Computed values

compound  symmetry  theory  result
crystal of CdTe grown at anion share 1 and a temperature of 700 °C, with sodium doping of 10^17 per cm³  -  VASP (PBEsol)  common logarithm of the number of holes per cubic centimeter 17.79; log₁₀ of the concentration of compensating charges in cm⁻³ 15.48
strontium oxide  #194  r2SCAN  net magnetization 0.00 μB/atom
InP: InP with 2 N added, and 2 In and 1 P removed, structure 324a20  -  Ours   (PBEsol)  energy relative to the starting structure -1.99 eV
WSe2, doped with 10^19.5 cm⁻³ Nb, grown at 1000 °C with anion share 0.3 and 10^−3.5 bar of hydrogen, annealed at 425 °C  -  Ours   (r2SCAN)  common logarithm of the number of holes per cubic centimeter 19.27; μ − μ$_{sat}$ -0.841 eV